First-principles data

With DD-PBE0 on HSE06 geometries, we obtain for substitutional Ti on the Hf site complexed with substitutional Zr on the Hf site in baddeleyite-type hafnium(IV) oxide (charge -1, spin 1/2, about C1 symmetry, nucleus: Hf with 7 O at 2.05 to 2.25 Å, 3.41 Å from the atom with the most spin) (remark: hardly checked against measurements for such a metal; the isotropic part lacks core polarization) a ¹⁷⁷Hf Fermi contact hyperfine interaction of 7.50 MHz and a ¹⁷⁷Hf anisotropic hyperfine parameter b (A∥ = a + 2b) of 0.18 MHz.